Relaxed structures from a DFT study of Cu on Si's site at the Si core of the Lomer edge dislocation in SiC (F-43m)

They can include metastable forms and reference structures, such as a clean host or a free molecule. Learned potentials proposed many of the starting structures, and made any amorphous part.

The defect in the dipole's cell (C280CuSi279, charge -2, net moment 1 μB), relaxed in r2SCAN:
560
Lattice="15.3561 -15.482 -1.5404 15.3562 15.482 1.5401 0 0 12.3218" pbc="T T T"
Si 15.328 -13.818 -0.001
C 13.921 -12.655 -0.001
C 16.978 -12.727 0
Si 15.75 -9.398 0.001
Si 18.832 -9.442 0.005
Si 12.739 -9.322 0
Si 9.73 -9.21 -0.001
C 14.275 -8.266 -0.001
C 17.309 -8.302 -0.001
C 20.416 -8.326 -0.014
C 8.188 -8.199 -0.001
C 11.271 -8.211 -0.001
Si 6.649 -5.164 -0.001
Si 9.726 -5.164 -0.001
Si 12.734 -5.072 -0.001
Si 15.728 -4.987 -0.001
Si 18.815 -4.946 -0.002
Si 21.964 -4.883 0
Si 25.124 -4.883 0
C 8.188 -4.185 -0.002
C 5.179 -4.064 -0.001
C 11.197 -4.063 -0.001
C 14.162 -3.906 -0.001
C 17.209 -3.856 -0.001
C 20.335 -3.787 -0.001
C 26.753 -3.788 -0.001
C 23.544 -3.69 -0.001
Si 7.037 -1.04 -0.003
Si 9.338 -1.04 -0.003
Si 4.187 -0.675 -0.003
Si 12.188 -0.675 -0.003
Si 1.137 -0.578 0
Si 15.238 -0.578 0
Si 18.347 -0.514 -0.001
Si 28.741 -0.514 -0.001
Si 21.547 -0.366 -0.001
Si 25.541 -0.366 -0.001
C 15.075 -14.905 1.539
Si 14.076 -11.565 1.539
Si 17.128 -11.627 1.539
C 18.735 -10.567 1.539
C 15.657 -10.492 1.539
C 12.676 -10.377 1.539
Si 8.188 -7.185 1.539
Si 11.273 -7.189 1.539
Si 14.287 -7.197 1.539
Si 17.324 -7.192 1.539
Si 20.428 -7.203 1.539
Si 23.544 -7.217 1.539
C 6.641 -6.181 1.539
C 9.735 -6.181 1.539
C 12.777 -6.12 1.539
C 15.784 -6.081 1.539
C 18.859 -6.065 1.539
C 21.986 -6.03 1.539
Si 8.188 -3.178 1.538
Si 5.252 -3.016 1.538
Si 11.123 -3.016 1.538
Si 14.033 -2.817 1.54
Si 17.087 -2.755 1.54
Si 20.251 -2.667 1.539
Si 26.837 -2.667 1.539
Si 23.544 -2.54 1.539
C 6.774 -2.057 1.537
C 9.601 -2.057 1.537
C 3.933 -1.759 1.54
C 12.442 -1.759 1.54
C 15.458 -1.667 1.54
C 18.553 -1.609 1.539
C 28.535 -1.609 1.539
C 21.768 -1.479 1.539
C 25.32 -1.479 1.539
Si 6.303 1.432 1.54
Si 10.073 1.432 1.54
Si 3.079 1.606 1.542
Si 13.297 1.606 1.542
Si 16.404 1.664 1.54
Si 19.433 1.757 1.539
Si 27.655 1.757 1.539
Si 22.254 2.083 1.539
Si 24.834 2.083 1.539
C 8.188 2.217 1.455
C 4.806 2.649 1.543
C 11.569 2.649 1.543
C 14.754 2.754 1.54
C 17.811 2.827 1.539
C 20.7 3.045 1.539
C 26.388 3.045 1.539
C 23.544 3.319 1.539
Si 12.9 6.039 1.546
Si 15.982 6.083 1.541
Si 18.992 6.16 1.54
Si 22.002 6.272 1.539
C 8.188 7.113 1.544
C 11.316 7.155 1.527
C 14.422 7.179 1.539
C 17.456 7.215 1.539
C 20.461 7.271 1.539
Si 18.997 10.409 1.539
Si 12.917 10.536 1.539
Si 16.003 10.494 1.54
C 14.523 11.626 1.539
C 17.57 11.575 1.54
Si 6.606 5.938 1.573
Si 9.769 5.938 1.573
Si 15.328 -13.818 3.079
C 13.921 -12.655 3.079
C 16.978 -12.727 3.079
Si 15.75 -9.398 3.078
Si 18.832 -9.442 3.073
Si 12.739 -9.322 3.079
Si 9.73 -9.21 3.079
C 14.275 -8.266 3.08
C 17.309 -8.302 3.08
C 20.416 -8.326 3.092
C 8.188 -8.199 3.08
C 11.27 -8.211 3.08
Si 6.649 -5.163 3.08
Si 9.726 -5.163 3.08
Si 12.733 -5.071 3.08
Si 15.727 -4.987 3.08
Si 18.814 -4.946 3.08
Si 21.964 -4.883 3.079
Si 25.124 -4.883 3.079
C 8.188 -4.183 3.08
C 5.179 -4.062 3.08
C 11.196 -4.062 3.08
C 14.161 -3.906 3.08
C 17.209 -3.855 3.08
C 20.335 -3.787 3.08
C 26.753 -3.788 3.08
C 23.544 -3.69 3.08
Si 7.042 -1.045 3.079
Si 9.333 -1.044 3.08
Si 4.199 -0.667 3.08
Si 12.176 -0.667 3.08
Si 1.142 -0.576 3.08
Si 15.234 -0.576 3.08
Si 18.345 -0.513 3.08
Si 28.743 -0.513 3.08
Si 21.546 -0.366 3.08
Si 25.542 -0.366 3.079
C 5.909 0.368 3.079
C 10.467 0.368 3.08
C 2.811 0.517 3.08
C 13.565 0.517 3.08
C 16.656 0.577 3.08
C 19.756 0.673 3.08
C 27.332 0.673 3.079
C 22.724 1.067 3.079
C 24.364 1.066 3.08
Cu 8.187 3.542 3.079
Si 4.94 3.79 3.079
Si 11.436 3.789 3.08
Si 14.604 3.855 3.08
Si 17.656 3.917 3.079
Si 20.608 4.097 3.079
Si 26.479 4.097 3.079
Si 23.544 4.285 3.079
C 6.465 4.88 3.08
C 9.91 4.879 3.08
C 12.996 4.915 3.08
C 16.075 4.989 3.08
C 19.056 5.104 3.079
C 22.014 5.266 3.08
C 25.074 5.266 3.079
Si 11.303 8.279 3.08
Si 14.408 8.29 3.08
Si 17.444 8.285 3.08
Si 20.459 8.293 3.08
C 12.873 9.416 3.08
C 15.948 9.401 3.08
C 18.955 9.361 3.08
C 9.746 9.452 3.08
Si 14.644 12.727 3.08
Si 17.699 12.664 3.08
C 16.274 13.815 3.08
C 15.072 -14.905 4.62
Si 14.08 -11.565 4.619
Si 17.134 -11.632 4.616
C 18.765 -10.563 4.617
C 15.668 -10.492 4.619
C 12.679 -10.377 4.619
Si 8.188 -7.185 4.62
Si 11.273 -7.189 4.62
Si 14.288 -7.197 4.619
Si 17.325 -7.192 4.619
Si 20.428 -7.199 4.618
Si 23.544 -7.219 4.609
C 6.64 -6.181 4.62
C 9.735 -6.181 4.62
C 12.777 -6.121 4.62
C 15.785 -6.081 4.62
C 18.859 -6.065 4.625
C 21.987 -6.032 4.621
Si 8.188 -3.178 4.622
Si 5.252 -3.016 4.621
Si 11.123 -3.016 4.621
Si 14.033 -2.817 4.619
Si 17.088 -2.755 4.62
Si 20.251 -2.667 4.62
Si 26.837 -2.667 4.62
Si 23.544 -2.54 4.62
C 6.774 -2.057 4.622
C 9.601 -2.057 4.623
C 3.933 -1.759 4.62
C 12.442 -1.759 4.62
C 15.458 -1.667 4.62
C 18.553 -1.609 4.62
C 28.534 -1.609 4.62
C 21.768 -1.479 4.62
C 25.32 -1.479 4.62
Si 6.303 1.432 4.619
Si 10.073 1.432 4.619
Si 3.079 1.606 4.617
Si 13.297 1.606 4.617
Si 16.404 1.664 4.62
Si 19.433 1.757 4.62
Si 27.655 1.758 4.62
Si 22.254 2.083 4.62
Si 24.834 2.083 4.62
C 4.806 2.649 4.616
C 11.569 2.649 4.616
C 14.754 2.754 4.619
C 17.811 2.827 4.62
C 20.7 3.045 4.62
C 26.388 3.045 4.62
C 23.544 3.319 4.62
Si 6.606 5.938 4.586
Si 9.769 5.938 4.586
Si 12.9 6.039 4.614
Si 15.982 6.084 4.618
Si 18.993 6.16 4.619
Si 22.002 6.272 4.62
C 8.188 7.114 4.616
C 11.316 7.155 4.633
C 14.423 7.179 4.62
C 17.456 7.216 4.62
C 20.461 7.271 4.62
Si 18.998 10.41 4.62
Si 12.917 10.536 4.621
Si 16.004 10.495 4.62
C 14.523 11.627 4.62
C 17.57 11.576 4.62
C 8.188 2.217 4.704
Si 8.188 3.55 6.107
Si 4.922 3.755 6.148
Si 11.453 3.755 6.148
C 6.598 4.778 6.147
C 9.778 4.778 6.147
Si 15.322 -13.819 6.159
C 13.919 -12.653 6.16
C 16.973 -12.726 6.16
Si 15.753 -9.399 6.159
Si 18.835 -9.446 6.156
Si 12.741 -9.322 6.16
Si 9.73 -9.21 6.16
C 20.433 -8.353 6.158
C 14.278 -8.267 6.16
C 17.315 -8.305 6.159
C 8.188 -8.199 6.16
C 11.272 -8.211 6.16
Si 6.649 -5.164 6.16
Si 9.726 -5.164 6.16
Si 12.735 -5.073 6.16
Si 15.729 -4.988 6.16
Si 18.816 -4.946 6.161
Si 21.965 -4.884 6.159
Si 25.122 -4.884 6.159
C 8.188 -4.185 6.161
C 5.178 -4.064 6.161
C 11.197 -4.064 6.16
C 14.162 -3.907 6.16
C 17.21 -3.856 6.161
C 20.337 -3.788 6.161
C 26.751 -3.789 6.161
C 23.544 -3.691 6.161
Si 7.037 -1.04 6.162
Si 9.338 -1.04 6.162
Si 4.187 -0.675 6.162
Si 12.188 -0.675 6.162
Si 1.137 -0.577 6.159
Si 15.238 -0.577 6.159
Si 18.347 -0.514 6.16
Si 28.741 -0.514 6.16
Si 21.547 -0.366 6.16
Si 25.541 -0.366 6.16
C 5.884 0.361 6.163
C 10.492 0.361 6.163
C 2.804 0.515 6.159
C 13.572 0.515 6.159
C 16.66 0.577 6.16
C 19.758 0.673 6.16
C 27.331 0.673 6.16
C 22.725 1.067 6.16
C 24.363 1.067 6.16
Si 14.598 3.849 6.157
Si 17.652 3.916 6.159
Si 20.607 4.097 6.16
Si 26.481 4.098 6.16
Si 23.544 4.285 6.16
C 12.967 4.919 6.158
C 16.064 4.99 6.159
C 19.052 5.104 6.16
C 22.013 5.266 6.16
C 25.075 5.266 6.16
Si 11.304 8.282 6.159
Si 14.407 8.29 6.159
Si 17.444 8.285 6.16
Si 20.458 8.293 6.16
C 9.745 9.45 6.161
C 12.873 9.417 6.165
C 15.946 9.4 6.16
C 18.954 9.361 6.16
Si 14.644 12.727 6.16
Si 17.698 12.664 6.16
C 16.274 13.815 6.16
C 15.072 -14.905 7.7
Si 14.079 -11.565 7.7
Si 17.131 -11.633 7.7
C 18.763 -10.562 7.7
C 15.667 -10.491 7.7
C 12.679 -10.377 7.7
Si 8.188 -7.186 7.7
Si 11.274 -7.19 7.7
Si 14.29 -7.198 7.7
Si 17.328 -7.195 7.7
Si 20.437 -7.211 7.7
Si 23.544 -7.218 7.7
C 6.64 -6.182 7.7
C 9.735 -6.182 7.7
C 12.779 -6.122 7.7
C 15.788 -6.083 7.7
C 18.866 -6.074 7.7
C 21.989 -6.036 7.7
Si 8.188 -3.179 7.701
Si 5.251 -3.018 7.701
Si 11.124 -3.018 7.701
Si 14.037 -2.821 7.701
Si 17.089 -2.754 7.7
Si 20.253 -2.666 7.7
Si 26.836 -2.667 7.7
Si 23.544 -2.54 7.7
C 6.772 -2.058 7.702
C 9.602 -2.057 7.702
C 3.929 -1.764 7.701
C 12.447 -1.764 7.701
C 15.46 -1.668 7.7
C 18.555 -1.609 7.7
C 28.533 -1.609 7.7
C 21.769 -1.479 7.7
C 25.32 -1.479 7.7
Si 6.238 1.427 7.695
Si 10.137 1.426 7.695
Si 3.058 1.599 7.698
Si 13.317 1.598 7.698
Si 16.409 1.663 7.7
Si 19.434 1.757 7.7
Si 27.654 1.758 7.7
Si 22.254 2.083 7.7
Si 24.834 2.083 7.7
C 8.188 2.403 7.701
C 4.783 2.653 7.699
C 11.592 2.652 7.699
C 14.759 2.756 7.7
C 17.812 2.828 7.7
C 20.7 3.045 7.7
C 26.388 3.046 7.7
C 23.544 3.32 7.7
Si 6.627 5.933 7.688
Si 9.749 5.933 7.688
Si 12.897 6.035 7.697
Si 15.979 6.083 7.699
Si 18.991 6.16 7.7
Si 22.001 6.272 7.7
C 8.188 7.108 7.697
C 11.299 7.129 7.699
C 14.416 7.176 7.7
C 17.453 7.215 7.7
C 20.46 7.27 7.7
Si 18.997 10.409 7.7
Si 12.916 10.536 7.702
Si 16.002 10.494 7.7
C 14.522 11.626 7.702
C 17.569 11.575 7.7
Si 15.322 -13.819 9.241
C 13.919 -12.654 9.24
C 16.973 -12.726 9.241
Si 15.753 -9.399 9.241
Si 18.835 -9.446 9.244
Si 12.741 -9.322 9.241
Si 9.73 -9.21 9.241
C 20.433 -8.353 9.242
C 14.278 -8.267 9.241
C 17.316 -8.305 9.241
C 8.188 -8.199 9.241
C 11.272 -8.212 9.241
Si 6.648 -5.165 9.24
Si 9.727 -5.165 9.24
Si 12.735 -5.074 9.24
Si 15.73 -4.989 9.24
Si 18.816 -4.946 9.239
Si 21.966 -4.884 9.241
Si 25.122 -4.884 9.241
C 8.188 -4.186 9.24
C 5.178 -4.065 9.24
C 11.197 -4.065 9.24
C 14.164 -3.909 9.24
C 17.211 -3.856 9.239
C 20.337 -3.788 9.239
C 26.751 -3.789 9.239
C 23.544 -3.691 9.24
Si 7.037 -1.044 9.24
Si 9.338 -1.043 9.24
Si 4.182 -0.679 9.24
Si 12.193 -0.679 9.24
Si 1.134 -0.58 9.241
Si 15.241 -0.58 9.24
Si 18.349 -0.514 9.24
Si 28.739 -0.514 9.24
Si 21.547 -0.366 9.24
Si 25.541 -0.366 9.24
C 5.895 0.37 9.24
C 10.48 0.369 9.241
C 2.802 0.514 9.241
C 13.573 0.514 9.24
C 16.66 0.577 9.24
C 19.758 0.673 9.24
C 27.33 0.673 9.24
C 22.725 1.067 9.24
C 24.363 1.067 9.24
Si 8.188 3.573 9.241
Si 4.915 3.756 9.241
Si 11.461 3.756 9.241
Si 14.601 3.849 9.241
Si 17.652 3.916 9.24
Si 20.607 4.098 9.24
Si 26.481 4.098 9.24
Si 23.544 4.285 9.24
C 6.597 4.782 9.241
C 9.778 4.782 9.241
C 12.968 4.92 9.24
C 16.064 4.991 9.24
C 19.052 5.105 9.24
C 22.013 5.266 9.24
C 25.075 5.266 9.24
Si 11.294 8.271 9.241
Si 14.404 8.287 9.24
Si 17.442 8.284 9.24
Si 20.457 8.292 9.24
C 9.743 9.446 9.24
C 12.865 9.408 9.24
C 15.943 9.398 9.24
C 18.952 9.36 9.24
Si 14.643 12.728 9.24
Si 17.695 12.661 9.241
C 16.272 13.814 9.24
C 15.072 -14.906 10.781
Si 14.08 -11.565 10.781
Si 17.134 -11.632 10.784
C 18.764 -10.563 10.783
C 15.668 -10.492 10.781
C 12.679 -10.377 10.781
Si 8.188 -7.186 10.781
Si 11.274 -7.189 10.781
Si 14.288 -7.197 10.781
Si 17.325 -7.192 10.781
Si 20.428 -7.2 10.782
Si 23.544 -7.219 10.791
C 6.64 -6.182 10.781
C 9.735 -6.182 10.781
C 12.778 -6.121 10.781
C 15.786 -6.082 10.78
C 18.859 -6.065 10.776
C 21.987 -6.032 10.78
Si 8.188 -3.179 10.78
Si 5.251 -3.018 10.78
Si 11.124 -3.018 10.78
Si 14.037 -2.821 10.78
Si 17.089 -2.756 10.78
Si 20.252 -2.667 10.78
Si 26.836 -2.667 10.78
Si 23.544 -2.54 10.781
C 6.772 -2.058 10.779
C 9.602 -2.057 10.779
C 3.928 -1.764 10.779
C 12.447 -1.764 10.779
C 15.46 -1.668 10.781
C 18.555 -1.61 10.78
C 28.533 -1.61 10.78
C 21.768 -1.479 10.78
C 25.32 -1.479 10.78
Si 6.238 1.427 10.786
Si 10.138 1.426 10.786
Si 3.058 1.598 10.783
Si 13.317 1.598 10.783
Si 16.409 1.663 10.781
Si 19.434 1.757 10.781
Si 27.654 1.758 10.781
Si 22.254 2.083 10.781
Si 24.834 2.083 10.781
C 8.188 2.403 10.78
C 4.783 2.653 10.782
C 11.592 2.652 10.782
C 14.759 2.756 10.781
C 17.812 2.828 10.781
C 20.7 3.045 10.781
C 26.388 3.046 10.781
C 23.544 3.32 10.781
Si 6.627 5.933 10.793
Si 9.749 5.932 10.793
Si 12.897 6.035 10.784
Si 15.979 6.083 10.782
Si 18.991 6.16 10.781
Si 22.001 6.272 10.781
C 8.188 7.108 10.784
C 11.298 7.129 10.782
C 14.416 7.176 10.781
C 17.453 7.215 10.781
C 20.46 7.27 10.781
Si 18.996 10.408 10.781
Si 12.916 10.536 10.779
Si 16.001 10.493 10.78
C 14.521 11.626 10.779
C 17.567 11.573 10.78
C 5.884 0.361 12.318
C 10.492 0.361 12.318
C 2.803 0.515 12.322
C 13.572 0.515 12.322
C 16.66 0.576 12.321
C 19.758 0.672 12.321
C 27.331 0.673 12.321
C 22.725 1.067 12.321
C 24.363 1.066 12.321
Si 4.922 3.755 12.333
Si 11.453 3.755 12.333
Si 14.597 3.849 12.324
Si 17.652 3.916 12.322
Si 20.607 4.097 12.321
Si 26.481 4.098 12.321
Si 23.544 4.285 12.321
C 6.598 4.778 12.334
C 9.778 4.778 12.334
C 12.967 4.919 12.324
C 16.064 4.99 12.322
C 19.052 5.104 12.321
C 22.013 5.266 12.321
C 25.075 5.266 12.321
Si 11.304 8.282 12.322
Si 14.406 8.289 12.322
Si 17.443 8.284 12.321
Si 20.458 8.293 12.321
C 9.744 9.45 12.32
C 12.872 9.417 12.316
C 15.946 9.4 12.321
C 18.954 9.36 12.321
Si 14.642 12.726 12.32
Si 17.694 12.661 12.32
C 16.271 13.814 12.321
Si 8.188 3.549 12.374
